DFT results

NiMn in No. 166 by DFT-PBEsol (remark: doubtful: it includes the strain energy of another functional's geometry) => formation energy 0.07 eV per atom
GdCo2 in F-43m by DFT (LDA) => magnetic moment 0.00 μB per atom; vs lab value: GdCo2 (MgCu2 type, Fd-3m): saturation moment per atom = 1.6 μB
NbW2S6 in No. 164, at 3 GPa by r2SCAN+rVV10 => density of states within about 0.2 eV of the Fermi level 0.417 states/eV per atom
La2FeAlO6 in No. 225, at 2.5 GPa by DFT-r2SCAN => largest spin moment on one atom 3.896 μB